First-principles data

Formula & Space group & Case & Method & Remark & Work function Φ [eV] \\
\hline
NpB12 & Fm-3m & (001) surface, 11.1 Å film & HSE & - & 5.03 \\
NbRu3Co2Al4 & P4mm & (110) surface, 4.2 Å film & HSE & doubtful & 4.59 \\
UMoC2 & Pnma & (001) surface, 16.5 Å film & GGA-PBEsol & - & 4.80 \\
SrInN & No. 129 & (100) surface plane, 9.6 Å thick layer & HSE & doubtful: this k-mesh is coarse for a metal & 2.94 \\
MoCr$_4$ & No. 87 & (101) surface plane, 10.6 Å thick layer & r2SCAN+rVV10 & - & 4.19 \\
MnPt$_2$Zn$_8$ & No. 71 & (001) surface plane, 10.5 Å thick layer & HSE & not the ground state & 4.31 \\
Ti$_2$Ni & - & thin (101)-oriented layer, ~14 Å thick ({310} of the parent cubic lattice), outermost Ti replaced by Nb & LDA & - & 3.44 \\
Fe$_2$CoPdNi$_2$ & - & thin (100)-oriented layer, ≈11-Å-thick layer, indices in the ordered crystal's lattice basis & BLYP & - & 3.69 \\
CaScSb & I4/mmm & (001) surface, 16.0 Å film & LDA & - & 2.32 \\
Y$_5$Te & No. 123 & (110) surface plane, 10.7 Å thick layer & LDA & - & 2.55 \\
Be$_6$NiZn & No. 166 & (11$\bar{2}$0) surface plane, 7.3 Å thick layer & r2SCAN+rVV10 & - & 5.06 \\
Cu$_7$Al$_6$ & No. 166 & (10$\bar{1}$1) surface plane, 12.4 Å thick layer & GGA-PBEsol & - & 4.54 \\
Sr2Sb2Te & - & (101) film, about 12 Å thick (on the ordered crystal's own axes) & GGA-PBEsol & doubtful & 2.61 \\
InAuAs$_2$ & No. 12 & (010) surface plane, 7.4 Å thick layer & r²SCAN & - & 4.62 \\
V$_2$Ga & - & thin (110)-oriented layer, thickness ≈ 11 Å & LDA & doubtful & 4.87 \\
BaMnRuP2 & I-4m2 & (100) surface, 3.9 Å film & r²SCAN & - & 4.07 \\
NbW2Ge2Si4 & I4mm & (110) surface, 4.6 Å film & r²SCAN & - & 4.50 \\
CrWCN & P3m1 & (11-20) surface, 5.6 Å film & r²SCAN & - & 4.69 \\
La$_3$BiSe$_2$ & No. 164 & (10$\bar{1}$0) surface plane, 11.4 Å thick layer & LDA & - & 3.28 \\
RuPtNi$_2$ & No. 119 & (100) surface plane, 7.3 Å thick layer & r²SCAN & - & 5.17 \\
Ta$_8$Mo & No. 139 & (100) surface plane, 14.7 Å thick layer & HSE & - & 3.69 \\
Ru$_2$CuO$_6$ & No. 136 & (100) surface plane, 9.0 Å thick layer & vdW-DF & - & 6.12 \\
Ti2Ta5 & I4/mmm & (100) surface, 4.9 Å film & GGA-PBEsol & - & 3.70 \\
Fe$_3$Ni$_8$ & No. 12 & (110) surface plane, 9.5 Å thick layer & HSE12s & - & 3.86 \\